hexagonal ZnSe, +1% isotropic strain within the (0001) plane; GGA-PBE; lattice constant a: 4.091 Å; lattice constant c: 6.615 Å; density: 5.001 g/cm³; mean distance to the nearest neighbour: 2.492 Å; shortest distance from Zn to its first shell of neighbours: 2.492 Å; longest distance from Zn to its first shell of neighbours: 2.499 Å [lab value: unstrained ZnSe (wurtzite, P63mc): a = 4, c = 6.54 Å (300 K), density 5.26 g/cm³ (300 K)]
4H-SnS2 (P63mc); r²SCANh; computed smallest direct gap: 2.289 eV [lab value: SnS2 (CdI2 type (C6), P-3m1): smallest direct gap 2.88 eV (direct transition, optical absorption)]
LaTaP2Cl2 (R-3m), at 2 GPa; PET-MAD-S 1.6 (machine-learned potential) (remark: doubtful: it relaxed to a cell whose proportions differ from the given one's by over 8%); volume: 22 Å³ per atom
ordered YSc0.5Al0.5N2 (R3m); GGA-PBEsol; lattice constant a: 3.250 Å; lattice constant c: 31.52 Å; density: 5.284 g/cm³; mean distance to the nearest neighbour: 2.268 Å; shortest distance from Al to its first shell of neighbours: 2.174 Å; longest distance from Al to its first shell of neighbours: 2.187 Å